DFT results

| formula | space group | case | method | remark | result | measured |
|---|---|---|---|---|---|---|
| AgMnTiS4 (silver manganese titanium sulfide) | Imma | -1.5% biaxial strain in the (001) plane | hybrid DFT (HSE06) | doubtful | theoretical lowest direct band-gap energy E_dir 0.372 eV | - |
| SnBr2I2 | C2/c | - | r²SCAN0 | - | theoretical lowest direct band-gap energy E_dir 4.031 eV | - |
| Mg2CuGaSe4 (magnesium copper gallium selenide) | I-4 | at 6 GPa | DFT-PBEsol | - | median photon energy of the optical transitions 5.402 eV | - |
| Ti-Ru-Co-Cu compound Ti3RuCoCu | I4/mmm | +1.5% biaxial strain in the (001) plane, other dimensions held | DFT (r2SCAN) | - | average DOS within approximately ±0.4 eV of the Fermi level 0.764 states/eV per atom; spin polarization near the Fermi level 19.97 %; largest local magnetic moment (spin contribution) 1.501 Bohr magnetons; strain energy per atom 6.676 meV per atom; mean in-plane stress σ_∥ (positive = tensile) 5.181 GPa | - |
| Sc-Zr-Co compound Sc2Zr3Co2 | C2/m | at 3 GPa | DFT (r2SCAN) | - | length of lattice vector a 10.98 Å; lattice parameter b 3.293 Å; c 8.053 Å; density 6.014 g/cc; avg. NN distance r_NN 2.575 Å; shortest center-to-vertex distance in the Zr coordination polyhedron 2.521 Å | - |
| CoNi2CuSn4 | P3m1 | +1.12% shear strain between [0001] and [11-20] | hybrid DFT (HSE06) | - | average DOS within approximately ±0.2 eV of the Fermi level 0.418 states/eV per atom; strain energy per atom 0.513 meV per atom; shear stress τ 0.843 GPa | - |
| Sr4GeSeCl2 | P2/m | - | PET-OMAD-S (machine-learned potential) | - | bulk modulus K 26 GPa | - |
| K2CeCu2S4 | C2/m | - | hybrid DFT (HSE06) | - | average of the 6 shortest interatomic distances from the Ce site 2.722 Å | - |
| Cs2LuScS4 | R-3m | - | DFT (r2SCAN) | - | bulk modulus K 49 GPa | - |
| In-Pb compound In2Pb | Fm-3m | - | vdW-DF-cx | doubtful | average DOS within approximately ±0.2 eV of the Fermi level 0.295 states/eV per atom | - |
| LaAlSe2 (lanthanum aluminum selenide) | Cm | - | DFT-PBEsol | - | lowest photon energy hν with α ≥ 10 μm⁻¹ 1.154 eV; reflectance at 589 nm 45.69 %; real part of the complex refractive index at 589 nm 3.249; optical constant k at λ = 589 nm 2.424; real part of the complex refractive index at 193 nm 1.611; optical constant k at λ = 193 nm 2.342 | - |
| Ta6SiC2 | P-6 | - | DFT-PBEsol | - | theoretical energy gap 0.0 eV | - |
| H2Ca2O3 | P-3m1 | +1.6% uniaxial strain along [11-20] | r²SCAN+rVV10 | - | length of lattice vector a 3.475 Å; c 7.856 Å; density 2.605 g/cc; avg. NN distance r_NN 1.563 Å; shortest center-to-vertex distance in the Ca coordination polyhedron 2.333 Å; largest Ca–ligand distance in the first coordination shell 2.451 Å | - |
| Mn-Ru-Fe compound Mn5RuFe4 | P4/mmm | - | DFT-PBEsol | - | E_form 0.1 eV/atom | - |
| GaAlSb2 (gallium aluminum antimonide) | Pmm2 | - | WC | doubtful: it includes the strain energy of another functional's geometry | configurational energy relative to the ordered P-4m2 structure containing 22% unlike pairs 1.215 meV per atom | - |
| SnPtS2Se2 | Pm | - | SG4 | - | direction-averaged hole mass m_h (harmonic mean) 0.609 mₑ | - |
| Ba2Lu2O5 (barium lutetium oxide) | P4/mmm | - | DFT-PBEsol | - | elastic modulus C13 62.95 GPa; elastic modulus C33 131.6 GPa; elastic modulus C44 40.06 GPa; Poisson's ratio from the Hill-averaged bulk and shear moduli 0.387 | - |
| Nb-Al compound NbAl3 | Pm-3m | - | WC | - | E_form -0.3 eV/atom | NbAl3 (I4/mmm): formation enthalpy = -28.4 kcal/mol, or -0.308 eV/atom (298 K) |
| La-Ir-Cu-Zn compound La2Ir3CuZn4 | P-4m2 | - | PET-OMat-S (machine-learned potential) | - | average volume per atom 19 Å³/atom | - |
| Sc3YN2 | P63/mmc | +2.4% biaxial strain in the (0001) plane | r²SCAN+rVV10 | - | average DOS within approximately ±0.4 eV of the Fermi level 0.773 states/eV per atom | - |
| Li2ZnGeS4 | Ama2 | - | DFT (r2SCAN) | doubtful: it includes the strain energy of another functional's geometry | relative energy E_rel (reference: I-4 ordering) 16.62 meV per atom | - |
| Co3Pt | I4/mmm | - | BEEF-vdW | doubtful: it includes the strain energy of another functional's geometry | E_form 0.0 eV/atom | - |
| NaC9H7O7 | P-1 | -1.5% uniaxial strain along [001] | DFT (LDA) | - | theoretical lowest direct band-gap energy E_dir 3.252 eV | - |
| Sr6Ca6SnSi5 | P-6 | +1.5% biaxial strain in the (0001) plane, other dimensions held | vdW-DF3-opt2 | - | strain energy per atom 3.600 meV per atom; mean in-plane stress σ_∥ (positive = tensile) 1.244 GPa | - |
| CoPtNiSi3 | Pmm2 | +1% biaxial strain in the (100) plane | DFT-PBEsol | - | average volume per atom 13 Å³/atom | - |
| AgBiS (silver bismuth sulfide) | P1 | at 8 GPa | DFT-PBEsol | - | average volume per atom 20 Å³/atom | - |
| La2GeBr2 | P-3m1 | +1.12% shear strain between [1-100] and [11-20] | HSE06+D3 | doubtful | electron effective mass m* 0.34 mₑ | - |
| SnGe3Pb6 | I-4m2 | +3% biaxial strain in the (001) plane | v2-sregTM | - | theoretical energy gap 0.0 eV | - |
| Ti-Nb-Co-Al compound Ti3NbCoAl5 | P4mm | -1% uniaxial strain along [001] | DFT-PBEsol | - | theoretical energy gap 0.0 eV | - |
| L12-ordered CoPt3 | - | +1% uniaxial strain along [001], other dimensions held | MS-PBEl | - | average DOS within approximately ±0.2 eV of the Fermi level 1.383 states/eV per atom; average v_F 3.222 10⁵ m/s; spin polarization near the Fermi level -49.70 %; largest local magnetic moment (spin contribution) 2.196 Bohr magnetons | unstrained CoPt3 (Cu3Au type, Pm-3m): ordered moment = 1.64 μB (for Co, atomically ordered) |
| In2AlSe4 (indium aluminum selenide) | I-4 | +0.75% biaxial strain in the (001) plane | DFT-PBEsol | - | average DOS within approximately ±0.2 eV of the Fermi level 0.329 states/eV per atom; strain energy per atom 0.168 meV per atom; mean in-plane stress σ_∥ (positive = tensile) 0.116 GPa | - |
| Mg4MnSTe4 | I-4 | - | AM05 | - | magnetization M 0.5 μB per atom | - |